Within MACE-MPA-0 (machine-learned potential), copper on the gallium site (Cu_Ga) in Ba5Ga2Al3Sn [No. 187] (1 out of 6) is found to have a substitution energy E_sub of 0.8 eV.